Task: estimate the transition-state theory on optB88-vdW//r2SCAN+rVV10 result for the reaction O-H* + BuCCH → O-(BuCCH·H)* (BuCCH = 1-hexyne) on non-crystalline SiO2 with 4.1 surface OH groups per square nanometer (in-plane cell area 1.45 nm², pressure of the gas 10 Pa) (remark: r2SCAN+rVV10 missed its lab check on sticking probabilities; one patch of a glass that a learned potential made; the slab has a lower form).
Answer: log10 of the net rate per site in s⁻¹, ignoring competing reactions (150 °C) -4.6, log10 of the net rate per site in s⁻¹, ignoring competing reactions (250 °C) -3.9, log10 of the net rate per site in s⁻¹, ignoring competing reactions (350 °C) -3.5 and log10 of the net rate per site in s⁻¹, ignoring competing reactions (450 °C) -3.3